First-principles data

PBEsol+SOC predicts that BaAgSn (No. 129) (remark: without LO-TO splitting) has a top optical phonon of 139 cm-1.
MS1 predicts that a sulfur-on-tellurium substitution (S_Te) (site 1 of 2) in Be₄SeTe₃ (No. 115) (1 in every 24 substituted) (remark: doubtful: it includes the strain energy of another functional's geometry) has a substitution energy of -1.04 eV.
HSEsol predicts that the (100) surface of Mg5Zn4 (I4/mmm) (8.7 Å film) (remark: doubtful) has a density of states within about 0.2 eV of the Fermi level of 0.404 states/eV per atom.
PBEsol gives Sc₄C₃ (No. 220) a calculated gap between filled and empty levels of 0.193 eV.
r2SCAN+rVV10 predicts that a strontium-on-cesium substitution (Sr_Cs) in Cs₂HfBrI₅ (No. 107) (1 in every 8 substituted) has a calculated widest gap near the Fermi level of 2.443 eV and a calculated gap between filled and empty levels of 0.000 eV.
PBEsol predicts that SrHOI (No. 186) has a volume of 21.9 Å³/atom.
PBEsol predicts that a sulfur-on-fluorine substitution (S_F) in Cs₃TeO₃F₃ (No. 146) (1 in every 9 substituted) has a substitution energy of 4.62 eV.
HSE06 gives a neutral chlorine-site vacancy (V_Cl) in Sr₂CoO₂Cl₂ (No. 139) (pure-element reservoirs, 35-atom supercell) (remark: doubtful: it includes the strain energy of another functional's geometry) a defect formation energy of 4.83 eV.
HSE06 predicts that Au substituting for Ag in CaAg2Zn2 (I4/mmm) (1 in 10) (remark: doubtful: it includes the strain energy of another functional's geometry) has a substitution energy of -0.62 eV.
r2SCAN predicts that a cadmium-on-lithium substitution (Cd_Li) (11-fold site) in Li₄CaSb₂ (No. 166) (1 in every 28 substituted) has a lattice constant a of 4.661 Å, a lattice constant c of 24.45 Å, a mean distance from the doped site to its 11 nearest neighbours of 3.060 Å and a change in volume per atom of 0.179 %.
PBEsol gives Fe2P2O7 (P21/c) an energy of formation of -1.78 eV/atom.
r2SCAN+SOC predicts that a neutral rhodium-on-palladium antisite defect (Rh_Pd) in Y₄Rh₃Pd (No. 123) (32 atoms/cell) has a density of states within about 0.4 eV of the Fermi level of 0.481 states/eV per atom.
HISS gives YCo₂In (No. 51) a calculated band gap of 0.00 eV.
MACE-MPA-0 (machine-learned potential) predicts that TaW₃B₄ (No. 8) has an energy of formation of -0.50 eV/atom.
PBEsol predicts that a neutral Ag vacancy (site 2 of 2) in RhPd12Ag3 (P4/mmm) (32-atom cell, from the pure elements) has a defect formation energy of 1.62 eV.
r2SCAN+D4 gives a gallium-on-mercury substitution (Ga_Hg) in HgZn₃Se₄ (No. 156) (1 in every 4 substituted) a substitution energy of -0.01 eV.